{"formula": "AgAt", "sg": "F-43m", "case": "(110) surface, 14.1 Å film", "xc": "WC", "remark": "doubtful: the cells may differ in a second way, such as a distortion that only some of them made, so their differences needn't come from the stated change", "E_vac − E_VBM [eV]": 5.48}
{"formula": "AsHgP", "sg": "P3m1, No. 156", "case": "(11-20) face, slab thickness = 5.2 Å", "xc": "HISS", "E_vac − E_VBM [eV]": 4.91}
{"formula": "ordered Cd0.5Hg0.5S", "sg": "P3m1, No. 156", "case": "(11-20) face, slab thickness = 10.4 Å", "xc": "DFT-r2SCAN", "E_vac − E_VBM [eV]": 5.95}
{"formula": "Bi5S4SbTe5", "sg": "Cm, No. 8", "case": "ultrathin sheet, 2-layer stack", "xc": "HSE06+D3(BJ)", "remark": "doubtful", "E_vac − E_VBM [eV]": 6.00}
{"formula": "AgNO3", "sg": "P21212", "case": "(001) surface, 15.3 Å film", "xc": "HSEsol", "E_vac − E_VBM [eV]": 7.71}
{"formula": "strontium thorium bromide SrThBr6", "sg": "Pmma, No. 51", "case": "ultrathin sheet, 2-layer stack", "xc": "HSE06+D3(BJ)", "E_vac − E_VBM [eV]": 7.42}
{"formula": "scandium indium zinc selenide ScInZnSe3", "sg": "P2_1/m, No. 11", "case": "(001) face, slab thickness = 9.7 Å", "xc": "DFT-HSE06", "E_vac − E_VBM [eV]": 5.46}
{"formula": "AsBa2HgSb", "sg": "P2_1/m, No. 11", "case": "(010) face, slab thickness = 14.1 Å", "xc": "DFT-PBEsol", "E_vac − E_VBM [eV]": 3.79}
{"formula": "barium palladium oxide BaPdO3", "sg": "P6_3mc, No. 186", "case": "(11-20) face, slab thickness = 11.3 Å", "xc": "DFT (LDA)", "E_vac − E_VBM [eV]": 4.91}
{"formula": "cesium aluminum selenide CsAlSe2", "sg": "C2/c, No. 15", "case": "(001) face, slab thickness = 16.6 Å", "xc": "HSEsol", "E_vac − E_VBM [eV]": 5.74}
{"formula": "I2O2Sr2Zn", "case": "S dopant on an O site (S_{O}) in a sheet, 1 in every 8 substituted", "xc": "HSEsol", "E_vac − E_VBM [eV]": 6.00}
{"formula": "CKNSe", "sg": "P2_1/c, No. 14", "case": "(010) face, slab thickness = 7.5 Å", "xc": "r2SCAN+D3(BJ)-ATM", "E_vac − E_VBM [eV]": 5.72}
{"formula": "ordered Si0.5Sn0.5", "sg": "Pmna, No. 53", "case": "(100) face, 6.3 Å thick hydrogen-passivated film", "xc": "r2SCAN+rVV10", "E_vac − E_VBM [eV]": 4.83}
{"formula": "strontium niobium nitride Sr2NbN3", "sg": "C2/c, No. 15", "case": "(001) face, slab thickness = 6.2 Å", "xc": "TASK", "E_vac − E_VBM [eV]": 3.51}
{"formula": "rubidium calcium chloride", "sg": "P4/mbm, No. 127", "case": "(101) face, slab thickness = 8.7 Å", "xc": "DFT-HSE06", "E_vac − E_VBM [eV]": 8.03}
{"formula": "Bi2OS2", "case": "ultrathin sheet", "xc": "DFT-r2SCAN", "E_vac − E_VBM [eV]": 5.52}
{"formula": "MgSiPAs", "sg": "Cc", "case": "(010) surface, 12.4 Å film", "xc": "DFT-PBEsol", "E_vac − E_VBM [eV]": 5.30}
{"formula": "S3SbY", "sg": "P2_1/m, No. 11", "case": "(010) face, slab thickness = 8.1 Å", "xc": "HISS", "E_vac − E_VBM [eV]": 6.28}
{"formula": "BeGeSb2", "sg": "I-42d, No. 122", "case": "(110) face, slab thickness = 8.2 Å", "xc": "DFT-PBEsol", "E_vac − E_VBM [eV]": 4.58}
{"formula": "magnesium tungsten oxide Mg3WO6", "sg": "P2_1/c, No. 14", "case": "(001) face, slab thickness = 11.3 Å", "xc": "LAK", "E_vac − E_VBM [eV]": 6.13}
{"formula": "Br2CoO3Sb2", "case": "Pb dopant on a Sb site (Pb_{Sb}) in a sheet, 12.5% Pb doping", "xc": "DFT-HSE06", "remark": "not the ground state; doubtful", "E_vac − E_VBM [eV]": 6.92}
{"formula": "KNaZnO2", "sg": "C2/c", "case": "(001) surface, 8.9 Å film", "xc": "SCAN+rVV10", "E_vac − E_VBM [eV]": 3.85}
{"formula": "BaScAuS3", "sg": "P21/m", "case": "(010) surface, 9.8 Å film", "xc": "N12", "E_vac − E_VBM [eV]": 4.75}
{"formula": "strontium gold phosphide SrAuP", "sg": "Cmc2_1, No. 36", "case": "(100) face, slab thickness = 12.0 Å", "xc": "DFT-HSE06", "E_vac − E_VBM [eV]": 4.52}